formula & system & theory & result \\
\hline
gaseous AsH & name: arsenic monohydride & ωB97X-D3(BJ) & R_As–H 1.526 Å \\
gaseous AsH(NHMe)2 & name: bis(methylamino)arsine & ωB97X-D3(BJ) & centre-to-ligand As–H distance 1.523 Å; centre-to-ligand As–N distance 1.843 Å; θ$_{min}$(H–As–N) 93 deg; maximum bond angle θ(H-As-N) 94 deg; N–As–N angle 106 deg \\
gaseous AsH2(SiMe3) & - & PBE0-D3(BJ) & As-H bond distance, center to ligand 1.520 Å; As-Si bond distance, center to ligand 2.375 Å; intrinsic atomic orbital (IAO) charge of the central As atom -0.13 e; Bader charge of the central As atom 0.02 e \\
gaseous AsH2(SH) & - & PBE0-D3(BJ) & As-H bond distance, center to ligand 1.520 Å; As-S bond distance, center to ligand 2.244 Å; intrinsic atomic orbital (IAO) charge of the central As atom 0.19 e; Bader charge of the central As atom 0.84 e \\
gaseous AsH3 & name: arsine & ωB97X-D3(BJ) & centre-to-ligand As–H distance 1.516 Å; H–As–H angle 93 deg \\
gaseous AsH2(iPr) & name: isopropylarsine & ωB97X-D3(BJ) & centre-to-ligand As–H distance 1.522 Å; centre-to-ligand As–C distance 1.974 Å; θ$_{min}$(C–As–H) 96 deg; maximum bond angle θ(C-As-H) 97 deg; H–As–H angle 93 deg \\
gaseous AsH(CF3)⁺ & singlet, rearranged, cation of: hydrido(trifluoromethyl)arsenic & ωB97X-D3(BJ) & R_As–H 1.530 Å; R_As–C 2.035 Å \\
gaseous AsHBr & name: bromohydridoarsenic & ωB97X-D3(BJ) & R_As–H 1.522 Å; R_As–Br 2.307 Å; angle Br-As-H 94 deg \\